First-principles data

transition-state theory on r2SCAN+rVV10 gives the reaction [C4H9S]* + HfCl4 → Cl* + [C4H9S]HfCl3 at a full inhibitor layer of butanethiol (bound by BuSH + OH* → C4H9S* + H2O; 3.8 per nm²), less one molecule per cell, on hydroxylated m-HfO$_{2}$($\bar{1}$11) (2.3 terminal OH/nm², 2.3 bridging OH/nm²) (in-plane cell area 1.31 nm², pressure of the gas 10 Pa) (remark: not checked against measurements; no saddle was found; the adsorbed product is only the whole precursor, with a bridging ligand; the products lie above the transition state; with estimated vibrations) a log10 of the net rate per site in s⁻¹, ignoring competing reactions (150 °C) of -9.4, a log10 of the net rate per site in s⁻¹, ignoring competing reactions (250 °C) of -3.6 and a log10 of the net rate per site in s⁻¹, ignoring competing reactions (350 °C) of 0.3.

transition-state theory on optB88-vdW//r2SCAN+rVV10 predicts that the reaction Hf(NMe2)4 → C8H23HfN4* + H* (by C-H scission; Hf(NMe2)4 = tetrakis(dimethylamido)hafnium) at a full inhibitor layer of butyltrihydroxysilane (bound by Si(nBu)(OH)3 → SiC4H11O3* + ½ H2; 5.4 per nm²) on Cu(111) (clean surface) (in-plane cell area 1.48 nm², pressure of the gas 10 Pa) (remark: not checked against measurements; a surface atom is drawn up, over an unknown barrier; from a constrained structure, not a true saddle; the reference layer relaxed to a lower form; with estimated vibrations) has a Arrhenius activation energy of the reaction from the adsorbed state (250 °C) of 2.84 eV, a log10 of the rate constant of the reaction from the adsorbed state in s⁻¹ (250 °C) of -17.4 and a log10 of the reaction probability per collision (250 °C) of -30.7.